Simulation summary

Task: estimate the DFT (r2SCAN) result for orthorhombic CaMgGa in Pmmn.
Answer: formation energy from the elements -0.40 eV atom⁻¹

Task: estimate the r2SCAN+rVV10 result for monoclinic Tl₂PbHfS₄ in C2/c.
Answer: computed band gap 1.05 eV

Task: estimate the r2SCAN + spin-orbit coupling result for triclinic C₈H₁₁N₅ in P1̄.
Answer: spin-orbit-induced spin splitting in the valence band 0.00 meV, linear spin-splitting coefficient for holes 0.00 eV Å, CB spin splitting 0.00 meV and spin-splitting coefficient α for conduction electrons 0.00 eV Å

Task: estimate the DFT (r2SCAN) result for monoclinic Ca₃Au₄Ge₂ in C2/m.
Answer: bare Drude plasma energy 3.88 eV, minimum unscreened ħω_p over polarizations 2.78 eV, energy of the lowest-lying plasmon 12.02 eV, plasmonic quality factor −ε1/ε2 at 633 nm 0.21, solar absorptance of an opaque sample 42 % and fraction of daylight transmitted by a 10-nm-thick film 32 %

Task: estimate the DFT (r2SCAN) result for K4CaU3O12 in Im-3m.
Answer: K/G 1.92, longitudinal speed of sound 5.59 km s⁻¹, vt 3.10 km s⁻¹, average sound speed v_avg 3.45 km s⁻¹, Debye characteristic temperature 409 K and theoretical minimum κL 1.0 W/m-K

Q: What does r2SCAN+rVV10 shifted to the HSE06 gap give for monoclinic Cs₂CeI₄Br₂ in C2/m?
A: The computed optical absorption onset relative to Eg is 0.36 eV, the direct-transition absorption onset at α = 10 × 10⁴ cm⁻¹ is 2.56 eV, the optical absorption coefficient for vertical transitions at a wavelength of 589 nm is 0.00 per μm and the limiting efficiency of a 0.5-micrometre-thick solar cell based on the direct absorption spectrum is 15.1 %.

Q: What does DFT (r2SCAN) give for monoclinic Pb₂As₂S₅ in P2₁?
A: The minimum arsenic–sulfur bond distance d_min is 2.18 Å and the minimum lead–sulfur bond distance d_min is 2.70 Å.

Task: estimate the DFT (r2SCAN) result for Ca2AgAu3Ga4 in P-4m2.
Answer: C11 109 GPa, C12 54.5 GPa, C13 76.3 GPa, C33 121 GPa, C44 27.1 GPa and C66 21.1 GPa

Task: estimate the r2SCAN+rVV10 result for monoclinic Ca₄SbAsBr₂ in P2/m.
Answer: E_hull 53 meV atom⁻¹, E_coh per atom 3.90 eV atom⁻¹, mass density 3.62 g cm⁻³ and formation energy with SOC -1.690 eV atom⁻¹

Task: estimate the r2SCAN+rVV10 result for cubic CuV₄Te₈ in F4̄3m.
Answer: shear modulus 25.6 GPa, Young's modulus 66.6 GPa, Poisson's coefficient ν 0.30, mass density 6.59 g cm⁻³, modulus of hydrostatic compression 55.4 GPa and AU 0.00

Q: What does r2SCAN+U give for orthorhombic Ca₃MnO₄ in Pmmm?
A: The hole mass along the a-axis is 1.7 m₀ and the mh* (∥ c) is 4.1 m₀.

Task: estimate the r2SCAN+U+rVV10 result for orthorhombic Tl₂VCl₃F in Immm.
Answer: me* 0.43 m₀

Task: estimate the DFT (r2SCAN) result for eta-carbide-type Ti₃Zn₃O.
Answer: bulk modulus B 148 GPa

Q: What does DFT (r2SCAN) give for tetragonal Sc₂FeRu₅B₂ in P4/mbm?
A: The slope of ln(magnetic moment) vs. ln(volume) is 1.06 and the modulus of hydrostatic compression is 225 GPa.

Task: estimate the GW (G0W0@r2SCAN) result for Li2SO4·H2O in P21.
Answer: computed smallest direct gap 9.80 eV, quasiparticle renormalization factor Z at the VBM 0.82 and CBM quasiparticle weight Z 0.89

Task: estimate the DFT (r2SCAN) result for Sc2Se3 in Immm.
Answer: volume per atom 24.5 Å3/atom

Task: estimate the DFT (r2SCAN) result for monoclinic Cu₂CdSiSe₂S₂ in C2.
Answer: absolute value of the nuclear quadrupole coupling constant of sulfur 15.7 MHz and highest nuclear quadrupole resonance frequency of sulfur 7.94 MHz

Q: What does r2SCAN+U give for monoclinic CuMgMn₃O₈ in Cm?
A: The C11 is 195 GPa, the C12 is 84.1 GPa, the C13 is 105 GPa, the C22 is 256 GPa, the C23 is 73.2 GPa and the C33 is 227 GPa.

Q: What does DFT (r2SCAN) give for tetragonal Ca₂Pt₄ZnSn₃ in P4̄m2?
A: The CIE L* is 80, the CIELAB a* is 1, the b* coordinate in CIELAB colour space is 12 and the C* value in CIELAB color space is 12.

Task: estimate the r2SCAN+rVV10 result for orthorhombic TaMoTe₄ in Pmn2₁.
Answer: average interband dielectric loss factor ε″ over the 800–2500 nm band 17

Q: What does r2SCAN+rVV10 give for Li2Ca2BiSb in P-6m2?
A: The computed band gap is 0.59 eV.

Q: What does DFT (r2SCAN) give for monoclinic LiGd(CN₂)₂ in P2₁/m?
A: The mean Li Bader volume is 3.1 Å3, the mean Gd Bader volume is 14.9 Å3, the mean C Bader volume is 6.1 Å3 and the mean N Bader volume is 15.8 Å3.

Task: estimate the hybrid DFT (HSE06) result for rutile FeF₂.
Answer: computed smallest direct gap 3.81 eV

Task: estimate the DFT (r2SCAN) result for orthorhombic La₃Pd₄Sn₄ in Immm.
Answer: Vzz(Sn) 7.79 ×10²¹ V/m² and electric field gradient asymmetry η at the tin nucleus 0.37